AgCoF4 (space group P21/c) was studied in r²SCAN+U, where its average volume per atom equals 13 A^3/atom. Ba3SnS4 (space group Pm-3m) was studied in r²SCAN+rVV10, where its splitting of the top two valence bands equals 1.49 eV.